Relaxed structures from a DFT study of Ti(C6H6)2 adsorbed on Si/Ti-terminated C54-TiSi2(131) (axes a < b < c)

They can include metastable forms and reference structures, such as a clean host or a free molecule. Learned potentials proposed many of the starting structures, and made any amorphous part.

A slab (C12H12Si80Ti41, net moment 0.4 μB), relaxed in rev-vdW-DF2 with the first 60 atoms held:
145
Lattice="15.1954 0 0 -5.8496 12.1247 0 0 0 27.5" pbc="T T F"
Si 11.738 0.119 6.04
Si 14.413 0.924 6
Ti 1.853 1.734 6.02
Si 4.489 2.544 6.04
Si 7.165 3.349 6
Ti 9.801 4.159 6.02
Si 12.437 4.969 6.04
Si -0.084 5.774 6
Ti 2.553 6.584 6.02
Si 5.189 7.394 6.04
Si 7.864 8.199 6
Ti 10.5 9.009 6.02
Si -2.059 9.819 6.04
Si 0.616 10.623 6
Ti 3.252 11.434 6.02
Si 3.791 0.17 6.575
Ti 6.427 0.98 6.595
Si 9.063 1.79 6.615
Si 11.738 2.595 6.575
Ti -0.821 3.405 6.595
Si 1.815 4.215 6.615
Si 4.49 5.019 6.575
Ti 7.126 5.83 6.595
Si 9.763 6.64 6.615
Si -2.758 7.444 6.575
Ti -0.122 8.255 6.595
Si 2.514 9.065 6.615
Si 5.189 9.869 6.575
Ti 7.826 10.679 6.595
Si -4.734 11.49 6.615
Si 10.264 0.332 8.302
Ti 12.9 1.142 8.322
Si 0.341 1.952 8.342
Si 3.016 2.757 8.302
Ti 5.652 3.567 8.322
Si 8.288 4.377 8.342
Si 10.963 5.181 8.302
Ti -1.596 5.992 8.322
Si 1.04 6.802 8.342
Si 3.715 7.606 8.302
Ti 6.351 8.417 8.322
Si 8.988 9.227 8.342
Si -3.533 10.031 8.302
Ti -0.897 10.842 8.322
Si 1.74 11.652 8.342
Ti 2.279 0.388 8.898
Si 4.915 1.198 8.918
Si 7.59 2.002 8.878
Ti 10.226 2.812 8.898
Si 12.862 3.623 8.918
Si 0.342 4.427 8.878
Ti 2.978 5.237 8.898
Si 5.614 6.048 8.918
Si 8.289 6.852 8.878
Ti 10.925 7.662 8.898
Si -1.634 8.473 8.918
Si 1.041 9.277 8.878
Ti 3.677 10.087 8.898
Si 6.313 10.898 8.918
Si 8.988 11.702 8.878
Si 14.035 2.146 10.574
Ti 1.498 2.972 10.645
Si 4.156 3.795 10.633
Si 6.818 4.584 10.611
Si -0.457 6.998 10.625
Si 7.491 9.433 10.622
Si 0.25 11.845 10.628
Ti 8.718 0.546 10.682
Si 11.359 1.378 10.683
Ti 9.422 5.406 10.675
Si 12.061 6.227 10.69
Ti 2.165 7.822 10.687
Si 4.808 8.653 10.692
Ti 10.117 10.262 10.691
Si -2.436 11.082 10.71
Si 3.458 1.447 11.217
Ti 6.095 2.207 11.188
Si 11.381 3.872 11.182
Si 4.153 6.298 11.164
Ti 6.772 7.06 11.202
Si -3.112 8.729 11.17
Ti -0.478 9.474 11.249
Si 4.845 11.142 11.175
Ti 7.467 11.905 11.211
Si 0.732 0.622 11.289
Si 8.678 3.037 11.262
Ti -1.178 4.615 11.275
Si 1.414 5.45 11.324
Si 9.358 7.894 11.265
Si 2.115 10.303 11.289
Si 2.841 3.978 12.738
Si -0.093 2.981 12.816
Ti 5.301 4.804 12.846
Si 9.995 1.569 12.927
Ti 12.524 2.385 12.873
Si 10.68 6.426 12.907
Ti -2.023 7.277 12.884
Si 3.461 8.818 12.932
Ti 5.971 9.657 12.89
Ti -1.255 12.082 12.909
Si 7.167 0.735 12.969
Si 7.872 5.594 12.961
Si 0.652 8.006 13.032
Si 8.578 10.441 12.971
Si -3.807 11.337 12.982
Ti 9.885 4.07 13.445
Si -0.111 5.702 13.417
Ti 10.599 8.94 13.431
Ti 3.351 11.336 13.443
Si 14.388 0.725 13.538
Si 4.724 2.391 13.518
Si 7.248 3.203 13.483
Si 12.478 4.84 13.547
Ti 2.688 6.441 13.482
Si 5.337 7.237 13.516
Si 7.934 8.055 13.482
Si -1.947 9.703 13.536
Si 0.701 10.486 13.522
Si 5.988 12.104 13.502
Ti 1.939 1.778 13.58
C 0.645 3.372 15.029
C 0.628 4.913 15.083
H -0.351 2.97 15.262
C 1.943 5.553 15.505
C 1.736 2.66 15.724
H -0.182 5.192 15.848
H 1.909 6.631 15.759
C 3.04 4.757 16.011
H 1.551 1.64 16.091
C 2.932 3.357 16.138
H 3.952 5.262 16.33
H 3.763 2.788 16.554
Ti 1.193 4.315 17.183
H -1.316 2.958 18.307
H -1.461 5.479 18.325
C -0.439 3.559 18.54
C -0.525 4.99 18.602
H 0.535 6.856 18.848
C 0.603 5.768 18.883
C 0.772 2.94 19.002
H 0.832 1.853 19.053
C 1.873 5.139 19.13
C 1.895 3.713 19.311
H 2.753 5.739 19.352
H 2.829 3.223 19.588

A slab (C12H12Si80Ti41), relaxed in rev-vdW-DF2 with the first 60 atoms held:
145
Lattice="15.1954 0 0 -5.8496 12.1247 0 0 0 27.5" pbc="T T F"
Si 11.738 0.119 6.04
Si 14.413 0.924 6
Ti 1.853 1.734 6.02
Si 4.489 2.544 6.04
Si 7.165 3.349 6
Ti 9.801 4.159 6.02
Si 12.437 4.969 6.04
Si -0.084 5.774 6
Ti 2.553 6.584 6.02
Si 5.189 7.394 6.04
Si 7.864 8.199 6
Ti 10.5 9.009 6.02
Si -2.059 9.819 6.04
Si 0.616 10.623 6
Ti 3.252 11.434 6.02
Si 3.791 0.17 6.575
Ti 6.427 0.98 6.595
Si 9.063 1.79 6.615
Si 11.738 2.595 6.575
Ti -0.821 3.405 6.595
Si 1.815 4.215 6.615
Si 4.49 5.019 6.575
Ti 7.126 5.83 6.595
Si 9.763 6.64 6.615
Si -2.758 7.444 6.575
Ti -0.122 8.255 6.595
Si 2.514 9.065 6.615
Si 5.189 9.869 6.575
Ti 7.826 10.679 6.595
Si -4.734 11.49 6.615
Si 10.264 0.332 8.302
Ti 12.9 1.142 8.322
Si 0.341 1.952 8.342
Si 3.016 2.757 8.302
Ti 5.652 3.567 8.322
Si 8.288 4.377 8.342
Si 10.963 5.181 8.302
Ti -1.596 5.992 8.322
Si 1.04 6.802 8.342
Si 3.715 7.606 8.302
Ti 6.351 8.417 8.322
Si 8.988 9.227 8.342
Si -3.533 10.031 8.302
Ti -0.897 10.842 8.322
Si 1.74 11.652 8.342
Ti 2.279 0.388 8.898
Si 4.915 1.198 8.918
Si 7.59 2.002 8.878
Ti 10.226 2.812 8.898
Si 12.862 3.623 8.918
Si 0.342 4.427 8.878
Ti 2.978 5.237 8.898
Si 5.614 6.048 8.918
Si 8.289 6.852 8.878
Ti 10.925 7.662 8.898
Si -1.634 8.473 8.918
Si 1.041 9.277 8.878
Ti 3.677 10.087 8.898
Si 6.313 10.898 8.918
Si 8.988 11.702 8.878
Si 14.049 2.157 10.627
Si 6.803 4.585 10.625
Si -0.448 7.01 10.625
Si 7.497 9.428 10.624
Si 0.253 11.855 10.624
Ti 8.723 0.552 10.68
Si 11.368 1.381 10.682
Ti 1.48 2.98 10.669
Si 4.117 3.8 10.684
Ti 9.424 5.402 10.68
Si 12.069 6.23 10.681
Ti 2.173 7.825 10.682
Si 4.817 8.652 10.681
Ti 10.12 10.253 10.676
Si -2.431 11.078 10.685
Si 3.444 1.443 11.199
Ti 6.086 2.209 11.187
Si 11.399 3.873 11.178
Ti -1.173 4.636 11.21
Si 4.148 6.294 11.173
Ti 6.772 7.058 11.212
Si -3.101 8.723 11.182
Ti -0.479 9.487 11.225
Si 4.849 11.144 11.176
Ti 7.47 11.903 11.197
Si 0.731 0.62 11.291
Si 8.67 3.04 11.273
Si 1.418 5.459 11.274
Si 9.366 7.888 11.274
Si 2.117 10.313 11.279
Si 10.007 1.57 12.906
Ti 12.519 2.389 12.889
Si -0.068 3.156 12.947
Si 2.763 3.987 12.887
Ti 5.274 4.808 12.878
Si 10.708 6.416 12.903
Ti -1.972 7.234 12.889
Si 3.458 8.844 12.907
Ti 5.973 9.656 12.887
Si -3.803 11.273 12.89
Ti -1.266 12.076 12.891
Si 7.168 0.742 12.967
Si 7.872 5.58 12.966
Si 0.623 8.007 12.972
Si 8.575 10.439 12.98
Ti 9.903 4.072 13.442
Ti 2.653 6.494 13.431
Ti 10.594 8.92 13.435
Ti 3.352 11.35 13.441
Si 14.433 0.756 13.456
Si 4.666 2.393 13.47
Si 7.228 3.208 13.5
Si 12.582 4.826 13.526
Si -0.008 5.63 13.505
Si 5.318 7.246 13.52
Si 7.936 8.058 13.482
Si -1.95 9.676 13.53
Si 0.702 10.489 13.496
Si 6.027 12.1 13.517
Ti 1.944 1.65 13.589
H 0.427 2.118 15.749
C 1.496 1.922 15.872
H -4.576 11.854 15.859
C 1.977 0.553 15.987
C 2.41 3.014 16.139
H 2.044 4.037 16.051
C 3.315 0.31 16.449
C 3.731 2.747 16.605
H -2.186 11.408 16.558
C 4.179 1.398 16.765
H 4.401 3.575 16.828
H 5.193 1.203 17.113
Ti 2.284 1.65 17.9
H -0.545 1.959 19.027
H -5.466 11.764 19.22
C 0.496 1.813 19.314
C 1.023 0.499 19.418
H 0.943 3.949 19.4
C 1.341 2.942 19.516
C 2.401 0.307 19.725
H -3.036 11.425 19.776
C 2.712 2.75 19.851
C 3.24 1.436 19.956
H 3.363 3.611 19.992
H 4.297 1.291 20.175

A slab (C12H12Si80Ti41), relaxed in rev-vdW-DF2 with the first 60 atoms held:
145
Lattice="15.1954 0 0 -5.8496 12.1247 0 0 0 27.5" pbc="T T F"
Si 11.738 0.119 6.04
Si 14.413 0.924 6
Ti 1.853 1.734 6.02
Si 4.489 2.544 6.04
Si 7.165 3.349 6
Ti 9.801 4.159 6.02
Si 12.437 4.969 6.04
Si -0.084 5.774 6
Ti 2.553 6.584 6.02
Si 5.189 7.394 6.04
Si 7.864 8.199 6
Ti 10.5 9.009 6.02
Si -2.059 9.819 6.04
Si 0.616 10.623 6
Ti 3.252 11.434 6.02
Si 3.791 0.17 6.575
Ti 6.427 0.98 6.595
Si 9.063 1.79 6.615
Si 11.738 2.595 6.575
Ti -0.821 3.405 6.595
Si 1.815 4.215 6.615
Si 4.49 5.019 6.575
Ti 7.126 5.83 6.595
Si 9.763 6.64 6.615
Si -2.758 7.444 6.575
Ti -0.122 8.255 6.595
Si 2.514 9.065 6.615
Si 5.189 9.869 6.575
Ti 7.826 10.679 6.595
Si -4.734 11.49 6.615
Si 10.264 0.332 8.302
Ti 12.9 1.142 8.322
Si 0.341 1.952 8.342
Si 3.016 2.757 8.302
Ti 5.652 3.567 8.322
Si 8.288 4.377 8.342
Si 10.963 5.181 8.302
Ti -1.596 5.992 8.322
Si 1.04 6.802 8.342
Si 3.715 7.606 8.302
Ti 6.351 8.417 8.322
Si 8.988 9.227 8.342
Si -3.533 10.031 8.302
Ti -0.897 10.842 8.322
Si 1.74 11.652 8.342
Ti 2.279 0.388 8.898
Si 4.915 1.198 8.918
Si 7.59 2.002 8.878
Ti 10.226 2.812 8.898
Si 12.862 3.623 8.918
Si 0.342 4.427 8.878
Ti 2.978 5.237 8.898
Si 5.614 6.048 8.918
Si 8.289 6.852 8.878
Ti 10.925 7.662 8.898
Si -1.634 8.473 8.918
Si 1.041 9.277 8.878
Ti 3.677 10.087 8.898
Si 6.313 10.898 8.918
Si 8.988 11.702 8.878
Si 14.05 2.151 10.61
Si 6.803 4.584 10.627
Si -0.447 7.001 10.624
Si 7.5 9.436 10.607
Ti 10.143 10.256 10.638
Si 0.259 11.856 10.626
Ti 8.723 0.55 10.679
Si 11.358 1.381 10.678
Ti 1.485 2.972 10.664
Si 4.12 3.799 10.68
Ti 9.426 5.404 10.682
Si 12.065 6.225 10.691
Ti 2.174 7.821 10.68
Si 4.818 8.651 10.681
Si -2.409 11.07 10.655
Si 3.452 1.444 11.202
Ti 6.08 2.208 11.206
Si 11.393 3.867 11.184
Ti -1.177 4.628 11.213
Si 4.151 6.292 11.176
Ti 6.776 7.06 11.208
Si -3.101 8.716 11.206
Ti -0.468 9.479 11.213
Si 4.844 11.143 11.178
Ti 7.46 11.924 11.226
Si 0.706 0.616 11.333
Si 8.669 3.04 11.271
Si 1.419 5.45 11.274
Si 9.382 7.899 11.283
Si 2.123 10.309 11.273
Si 8.577 10.406 12.845
Si -3.738 11.269 12.787
Si 9.999 1.568 12.92
Ti 12.526 2.37 12.871
Si -0.088 3.078 12.898
Si 2.779 3.969 12.881
Ti 5.278 4.803 12.883
Si 10.704 6.429 12.927
Ti -1.963 7.219 12.894
Si 3.458 8.835 12.91
Ti 5.978 9.652 12.883
Ti -1.258 12.069 12.885
Si 7.169 0.734 12.968
Si 7.878 5.587 12.967
Si 0.617 7.989 12.969
Ti 9.9 4.071 13.447
Ti 2.652 6.478 13.437
Ti 3.344 11.34 13.447
Si 4.661 2.385 13.533
Si 7.24 3.206 13.486
Si 12.576 4.809 13.534
Si 0.003 5.586 13.483
Si 5.316 7.245 13.514
Si 7.92 8.046 13.487
Ti 10.584 8.954 13.532
Si -1.896 9.657 13.524
Si 0.703 10.471 13.489
Si 5.985 12.09 13.506
Ti 1.942 1.624 13.574
Si 14.476 0.745 13.719
H -4.806 10.61 14.578
H 1.89 3.061 14.992
H -0.563 3.085 15.534
H 8.056 10.38 15.476
C -4.964 10.352 15.669
C 1.495 2.428 15.843
H -2.823 10.536 16.123
C 8.903 10.513 16.15
C 0.145 2.665 16.251
H 3.488 1.811 16.515
C -3.838 10.629 16.506
Ti 0.697 0.393 16.558
C 2.437 1.906 16.79
C -0.313 2.265 17.517
C 8.665 10.894 17.489
H 13.836 2.399 17.791
C -4.091 10.878 17.877
H 7.648 10.999 17.864
C 1.988 1.596 18.088
C 0.617 1.724 18.442
C 9.782 11.027 18.357
H -3.255 11.009 18.562
H 2.691 1.19 18.814
H 0.291 1.458 19.445
H 9.621 11.257 19.408

A slab (C12H12Si80Ti41), relaxed in rev-vdW-DF2 with the first 60 atoms held:
145
Lattice="15.1954 0 0 -5.8496 12.1247 0 0 0 27.5" pbc="T T F"
Si 11.738 0.119 6.04
Si 14.413 0.924 6
Ti 1.853 1.734 6.02
Si 4.489 2.544 6.04
Si 7.165 3.349 6
Ti 9.801 4.159 6.02
Si 12.437 4.969 6.04
Si -0.084 5.774 6
Ti 2.553 6.584 6.02
Si 5.189 7.394 6.04
Si 7.864 8.199 6
Ti 10.5 9.009 6.02
Si -2.059 9.819 6.04
Si 0.616 10.623 6
Ti 3.252 11.434 6.02
Si 3.791 0.17 6.575
Ti 6.427 0.98 6.595
Si 9.063 1.79 6.615
Si 11.738 2.595 6.575
Ti -0.821 3.405 6.595
Si 1.815 4.215 6.615
Si 4.49 5.019 6.575
Ti 7.126 5.83 6.595
Si 9.763 6.64 6.615
Si -2.758 7.444 6.575
Ti -0.122 8.255 6.595
Si 2.514 9.065 6.615
Si 5.189 9.869 6.575
Ti 7.826 10.679 6.595
Si -4.734 11.49 6.615
Si 10.264 0.332 8.302
Ti 12.9 1.142 8.322
Si 0.341 1.952 8.342
Si 3.016 2.757 8.302
Ti 5.652 3.567 8.322
Si 8.288 4.377 8.342
Si 10.963 5.181 8.302
Ti -1.596 5.992 8.322
Si 1.04 6.802 8.342
Si 3.715 7.606 8.302
Ti 6.351 8.417 8.322
Si 8.988 9.227 8.342
Si -3.533 10.031 8.302
Ti -0.897 10.842 8.322
Si 1.74 11.652 8.342
Ti 2.279 0.388 8.898
Si 4.915 1.198 8.918
Si 7.59 2.002 8.878
Ti 10.226 2.812 8.898
Si 12.862 3.623 8.918
Si 0.342 4.427 8.878
Ti 2.978 5.237 8.898
Si 5.614 6.048 8.918
Si 8.289 6.852 8.878
Ti 10.925 7.662 8.898
Si -1.634 8.473 8.918
Si 1.041 9.277 8.878
Ti 3.677 10.087 8.898
Si 6.313 10.898 8.918
Si 8.988 11.702 8.878
Si 14.05 2.16 10.627
Si 6.801 4.586 10.624
Si -0.45 7.004 10.625
Si 7.501 9.43 10.622
Si 0.253 11.859 10.628
Ti 8.728 0.556 10.667
Si 11.366 1.376 10.685
Ti 1.476 2.977 10.681
Si 4.121 3.806 10.681
Ti 9.422 5.4 10.683
Si 12.066 6.227 10.682
Ti 2.172 7.826 10.671
Si 4.818 8.654 10.683
Ti 10.123 10.251 10.679
Si -2.428 11.081 10.681
Si 3.453 1.449 11.178
Ti 6.074 2.214 11.207
Si 11.398 3.869 11.176
Ti -1.174 4.634 11.211
Si 4.146 6.3 11.182
Ti 6.768 7.062 11.228
Si -3.097 8.719 11.177
Ti -0.477 9.48 11.193
Si 4.839 11.146 11.209
Ti 7.483 11.908 11.19
Si 0.725 0.614 11.27
Si 8.669 3.033 11.277
Si 1.419 5.464 11.273
Si 9.368 7.888 11.278
Si 2.132 10.317 11.276
Si 7.175 0.733 12.944
Si 10.012 1.554 12.893
Ti 12.522 2.38 12.885
Si 2.76 3.993 12.903
Ti 5.275 4.813 12.89
Si 10.707 6.418 12.909
Ti -1.973 7.235 12.89
Si 3.44 8.85 12.889
Ti 5.985 9.649 12.886
Si -3.785 11.268 12.901
Ti -1.275 12.087 12.885
Si -0.075 3.161 12.967
Si 7.873 5.583 12.973
Si 0.627 8.021 12.977
Si 8.567 10.438 12.968
Ti 1.956 1.647 13.44
Ti 9.902 4.065 13.434
Ti 2.645 6.499 13.436
Ti 10.604 8.924 13.441
Si 0.666 10.466 13.438
Si 14.492 0.782 13.486
Si 4.636 2.4 13.528
Si 7.239 3.21 13.499
Si 12.565 4.822 13.519
Si -0.009 5.638 13.483
Si 5.292 7.257 13.534
Si 7.952 8.065 13.494
Si -1.908 9.678 13.527
Si 6.1 12.084 13.497
Ti 3.336 11.346 13.582
H 10.235 0.293 15.766
H 4.663 9.901 15.904
C 3.503 11.78 15.88
H 7.925 1.321 16.036
C 3.668 10.339 16.002
C 8.053 0.243 16.133
C 2.563 9.537 16.441
H 2.702 8.463 16.567
C 1.124 11.547 16.568
C 1.302 10.135 16.719
H 0.154 12 16.77
H 0.467 9.517 17.047
Ti 2.874 11.189 17.902
H 11.013 0.719 19.088
H 8.736 1.756 19.343
H 5.45 10.368 19.343
C 10.157 0.097 19.351
C 8.866 0.685 19.485
C 4.47 10.82 19.496
C 3.343 9.994 19.773
C 1.895 11.988 19.798
H 6.754 0.308 19.886
H 3.464 8.915 19.857
C 2.057 10.585 19.941
H 1.192 9.955 20.142
